B2F8V (space group C2/m), neutral interstitial Cu, simulation box of 33 atoms
functional: rVV10
theoretical HOMO-LUMO gap: 0.267 eV

MoCuAl4 (space group P4/mmm), (101) surface, 6.7 Å film
functional: r²SCAN+SOC
remark: doubtful: the cells may differ in a second way, such as a distortion that only some of them made, so their differences needn't come from the stated change
surface energy σ: 1.07 J/m2

Pt5NiGeSi2 (space group I-4m2), (100) surface, 3.9 Å film
functional: PBEsol+DMFT
largest local d moment surviving at long times in the paramagnet: 0.230 μB
highest instantaneous on-site magnetic moment of the d electrons: 1.007 μB
quasiparticle mass enhancement: 1.246

zirconium titanium palladium telluride (Zr2TiPdTe8) (space group Pm), two-dimensional crystal, 2 monolayers
functional: rVV10
work function Φ: 4.88 eV

BaIr2PdGa4 (space group R-3m), neutral Ga vacancy (10-fold site), 32-atom cell, from the pure elements
functional: r²SCAN+SOC
remark: doubtful: it includes the strain energy of another functional's geometry
energy of formation: 1.49 eV

beryllium phosphide (BeP2) (space group C2/c), Co incorporated on the P sublattice (site 1 of 5), 1/48 substitution
functional: PET-OMat-S (machine-learned potential)
ΔE_sub: 2.93 eV

cobalt iron silicide (Co2FeSi) (space group Fm-3m), W incorporated on the Fe sublattice, 1/8 substitution
functional: DFT (PBEsol)
DOS within ~0.4 eV of EF: 1.123 states/eV per atom
cell spin magnetic moment: 39.63 μB
largest on-site spin moment: 2.713 μB

TaPtSe2Te2 (space group P-3m1)
functional: optB88-vdW
DOS within ~0.4 eV of EF: 0.385 states/eV per atom